With rev-vdW-DF2, we obtain for the bond scission of adsorbed BHBr that gives BBr* and H* on tungsten (110) a TS B···H distance (bond cleavage) of 1.70 angstrom, a magnitude of the imaginary frequency at the transition state in the rigid-slab approximation of 612 cm⁻¹, a net QTAIM charge on the adsorbate in the transition state of -0.87 e and a ZPE correction to Ea,fwd of -0.08 eV.
Calculations on the bond scission of adsorbed BH2 that gives BH* and H* on iridium (211) with rev-vdW-DF2 yield a TS B···H distance (bond cleavage) of 1.67 angstrom, a magnitude of the imaginary frequency at the transition state in the rigid-slab approximation of 488 cm⁻¹, a net QTAIM charge on the adsorbate in the transition state of 0.20 e and a ZPE correction to Ea,fwd of -0.04 eV.